## reaction RuO(OH)2(g) + e⁻ → RuO(OH)(g) + OH⁺(g) + 2e⁻
PBE0-D3(BJ)//ωB97X-D3(BJ) results
remark: not checked against measurements; a ground state's spin is unsure
thermochemical onset at 0 K: 16.46 eV